DFT results

[PET-OMAD-S+D3(BJ) (machine-learned potential)] orthorhombic Sb2Se3 (Pnma), atomically thin sheet, 2 layers: energy of cleavage = 0.85 J m⁻²
[rev-vdW-DF2] monoclinic Ge2Sb4Se3Te5 (Cm), atomically thin sheet, 1 layer: energy of cleavage = 0.42 J m⁻²
[PET-MAD-S 1.6+D3(BJ) (machine-learned potential)] triclinic Zr3Se2S4 (P-1), atomically thin sheet, 1 layer: energy of cleavage = 0.34 J m⁻²
[PBE+D3(BJ)] α-SnO (P4/nmm), sheet, 3 layers: energy of cleavage = 0.58 J m⁻²
[PET-OMAD-S+D3(BJ) (machine-learned potential)] monoclinic CdMgCl4 (C2/m), atomically thin sheet, 2 layers: energy of cleavage = 0.29 J m⁻²
[DFT-LDA] GeBiSbTe4 (R3m), sheet, 1 layer: energy of cleavage = 0.41 J m⁻²
[PBE+D3(BJ)] orthorhombic WMoS4 (Pmma), atomically thin sheet, 1 layer: energy of cleavage = 0.54 J m⁻²
[optB88-vdW] CdI2-type SnSe2, atomically thin sheet, 3 layers: energy of cleavage = 0.35 J m⁻²
[PBE+D3(BJ)] monoclinic HfTiSe2Te2 (P2/m), atomically thin sheet, 1 layer: energy of cleavage = 0.51 J m⁻²
[PET-OMat-S+D3(BJ) (machine-learned potential)] monoclinic Sn2S3Se (Pm), atomically thin sheet, 3 layers: energy of cleavage = 0.34 J m⁻²
[SevenNet-0+D3(BJ) (machine-learned potential)] Ti2N2FBr (Pmm2), sheet, 1 layer: energy of cleavage = 0.35 J m⁻²
[r2SCAN+rVV10] trigonal SnGe2S3Se3 (P31m), atomically thin sheet, 3 layers: energy of cleavage = 0.30 J m⁻²